| Compound | Symmetry | Case | Functional | Remark | Result |
|---|---|---|---|---|---|
| hydroxylated α-cristobalite SiO2(101) (single silanols, 4.9 OH/nm²) | - | reaction O-AlMe2* + MeOH → O-AlMe(OMe)* + CH4 (co-reactant's ligand exchange; following O-H* + AlMe3 → O-AlMe2* + CH4; the grafted Al is bonded to one O and one OH of the surface), 1.63 nm² surface cell | r2SCAN+rVV10 | - | zero-point correction to the activation barrier (from the adsorbed state) -0.15 eV; zero-point correction to the transition-state energy (relative to the separated reactants) -0.13 eV; zero-point correction to the adsorption energy before reaction 0.02 eV; zero-point correction to the reaction energy (from the separated reactants to the separated products) -0.03 eV |
| interstitial H near the interface of amorphous La2O3 on amorphous HfO2 | - | 5.3 Å into the amorphous La2O3 from interface 2, bonded to 1 La + 1 O at charge +1, bonded to 3 La at charge -1, Fermi level at the VBM of amorphous La2O3, against H2 molecules | HISS | one site in one model; not checked against measurements | formation energy (charge +1) -3.69 eV |
| amorphous phase of In-Ga-Zn-O with 2:1:3 cation stoichiometry | - | In atom (with a share of the trapped electrons; neighbours O at 2.25, 2.27, 2.31, 2.36 and 2.41 Å; nearest metal Zn at 3.03 Å; 1.91 Å from the defect) at an O vacancy (charge 0; the missing O was bonded to 3 In; nearest metals In at 1.9 Å, In at 2.0 Å, In at 2.6 Å, Ga at 2.7 Å and Ga at 3.2 Å) | r2SCAN | a learned potential made the glass | gain of s electrons in the atom's sphere (relative to the same atom without the defect) 0.12 |
| am-Ta2O5 with a surface OH concentration of 4.7 per nm² | - | surface O atom (bonded to 2 Ta; 2.0 Å below the adsorbate-free surface's top heavy atom) beside the adsorbed product of the step O-Zr(C5H5)(NMe2)2* + H2O → O-Zr(C5H5)(NMe2)(OH)* + HNMe2 (earlier: ZrCp(NMe2)3 binds at O-H and loses NMe2 as HNMe2), surface coverage 0.79 nm⁻² | HSE06 ΔSCF on r2SCAN+rVV10 geometries | its lab check passed, but had no case like this; one small patch, and a learned potential made the glass; the surface is metastable, as it has a lower form; the product may have lower forms | core-level O 1s binding energy (from the vacuum level of the adsorbate-free surface, calibrated to one measured line) 534.67 eV; core-level O 1s binding-energy shift (relative to the substrate's own line) -0.65 eV |
| GaAs | - | As monovacancy adjacent to B on the Ga site, μ_tot(q = +1) = 0 μB, μ_tot(q = 0) = 1 μB, q = 0 in a metastable atomic configuration | HSE06 | such values missed their lab check | relaxation energy (charge +1, from the geometry of charge 0) 0.19 eV; Huang Rhys factor (charge +1, from the geometry of charge 0) 7.6; effective phonon energy (charge +1, along the +1/0 configuration coordinate) 24 meV; relaxation energy (charge 0, from the geometry of charge +1) 0.14 eV; Huang Rhys factor (charge 0, from the geometry of charge +1) 6.2; effective phonon energy (charge 0, along the +1/0 configuration coordinate) 22 meV |
| Ta interface diffusion at the Mo(110) ∥ TiN(111) CSL interface (Ti termination) | - | domain-matched at 14:13 surface unit cells, 0.8° twist, TiN carrying strains of 0.2% and -2.7% | RPBE | the same calculation in r2SCAN missed its lab check; an idealized interface | segregation energy from its most stable site in bulk Mo (negative if bound) 0.09 eV |
| 4H-SiC | - | interstitial F adjacent to a C-on-Si antisite, at a hexagonal (h) Si lattice site, total spin moment 0 μB in the +1 charge state and 1 μB in the 0 charge state | DD-r2SCAN | one charge is never the lowest (negative U); such values missed their lab check | emission width at 0 K (electron capture at charge +1) 0.51 eV; emission width at 0 K (hole capture at charge 0) 0.47 eV |
| amorphous Ga-Zn-O with Ga:Zn = 2:1 | - | Ga atom (with a share of the trapped electrons; neighbours O at 1.88, 1.94, 2.11 and 2.24 Å; nearest metal Ga at 2.46 Å; 1.87 Å from the defect) at an O vacancy (charge 0; the missing O was bonded to 3 Ga; nearest metals Ga at 1.5 Å, Ga at 1.9 Å, Ga at 2.2 Å, Ga at 3.1 Å and Zn at 3.4 Å) | r2SCAN | not checked against measurements; a learned potential made the glass; includes a lasting rearrangement of the glass; with the core hole its sign may differ | initial-state Ga 1s binding-energy shift (relative to its element's mean in the defect-free film) 0.03 eV; initial-state Ga 1s binding-energy shift (relative to the same atom without the defect) -0.13 eV |
| C | Fd-3m | Al on C's site next to B on C's site, charge 0, atom: Al with 3 C at 1.78 Å and 1 B at 1.93 Å, part of the defect | HSE06 ΔSCF on r2SCAN geometries | such values missed their lab check, which had only other elements; one k-point can split like atoms by about 0.3 eV | core-level Al 2p binding-energy shift (relative to Al on C's site at charge -1) 2.55 eV |
| zircon-type HfSiO4 | - | P on the Si site adjacent to B on the Si site, charge -1, spin 1/2, about C1 symmetry, nucleus: Si with 4 O at 1.62 to 1.63 Å, 5.49 Å from the atom with the most spin | PBEsol on HSE06 geometries | this charge is never the stable one; the isotropic part lacks core polarization | isotropic ²⁹Si hyperfine coupling a -2.33 MHz; axial ²⁹Si hyperfine coupling b (A∥ = a + 2b) -0.23 MHz |
| ZrB2 | P6/mmm, no. 191 | Re diffusing by the vacancy mechanism, on the Zr sublattice, in a pair with one Zr vacancy | PBEsol on r2SCAN geometries | not checked against measurements; may not be converged with the cell's size | solute-vacancy binding energy (positive if they attract) 0.84 eV |
| short-circuited capacitor of tetragonal P4mm BaTiO3 (001) between a SrO-terminated SrRuO3(001) bottom electrode and a Pd(001) top electrode | - | slab of 17 cation planes, TiO2-terminated, cubic perovskite SrRuO3 and fcc Pd strained to fit the film, sharp single-domain model, P directed toward the bottom interface | spin-polarized r2SCAN+rVV10 on geometries relaxed without spin | the same calculation in HSE06 missed its lab check; sensitive to spin; a band edge is near the Fermi level in r2SCAN+rVV10, so carriers may spill into the film | electron barrier (interface that the polarization points away from) 0.53 eV; electron barrier (interface that the polarization points toward) 0.07 eV; hole barrier (interface that the polarization points away from) 1.69 eV; hole barrier (interface that the polarization points toward) 2.15 eV |
| dissociation of adsorbed SiHCl3 into adsorbed SiHCl2 and Cl on the Br-covered, Si-terminated Mo3Si(110) surface (7.4 Br nm⁻²) | - | 1.35 nm² surface supercell | harmonic transition-state theory on r2SCAN+rVV10//rev-vdW-DF2 | the same calculation in rev-vdW-DF2 missed its lab check on clean surfaces' barriers; an adsorbed state may be short-lived; the barrier may be too high, as the path starts above the reactants' lowest state; the layer rearranges into a higher form than its reference, and a lower one may exist; a lower path may have been missed | log10 of the backward rate constant in s⁻¹ (300 °C, per site at unit coverages) 7.2 |
| bond-scission step CH3C(O)2CHC(CH3)O(a) → acac(a) + O(a) on the Pt(111) slab | - | acac: acetylacetonate | RPBE//rev-vdW-DF2 | - | activation barrier from the adsorbed reactant 0.76 eV |
| substitutionally Al-doped w-CdSe (P6_3mc), Al on 6.25% of the Cd sites, 1.1×10²¹ cm⁻³ | - | neutral dopant superlattice, r2SCAN+rVV10 cell parameters of the undoped host | r2SCAN | not checked against measurements | mean linear lattice strain if the cell were freed -0.094 %; lattice strain along c if the cell were freed -0.008 %; lattice strain perpendicular to c if the cell were freed -0.137 %; linear lattice strain per dopant density -0.85 Å³; calculated change in the band gap from the dopants' lattice strain alone 0.004 eV |
| BAs | F-43m, no. 216 | uniaxial tension along [111] superimposed on a constant hydrostatic pressure of 8 GPa, other stress components relaxed, stress and strain relative to the hydrostatic state | r2SCAN | - | transverse strain (perpendicular to the load and to [1-10], at 15% tensile strain) -1.0 %; transverse strain (perpendicular to the load and to [1-10], at 17.5% tensile strain) -1.1 %; transverse strain (perpendicular to the load and to [1-10], at 18.8% tensile strain) -1.1 %; transverse strain (perpendicular to the load and to [1-10], at 20% tensile strain) -1.1 % |